DFT results

When triclinic CaCrAmO₄ (space group P1̄, #2) is calculated with r2SCAN+U, the effective density of valence states at 300 K is 1.6e+21 per cm³, the distance to the next valence band of its spin is 0.01 eV and the distance to the valence top of the other spin is 0.02 eV.
We ran r2SCAN+U on orthorhombic CeGaO₃ (space group Pnma, #62) and found that its effective density of valence states at 300 K is 5.8e+20 per cm³, its distance to the next valence band of its spin is 0.00 eV and its distance to the valence top of the other spin is 2.67 eV.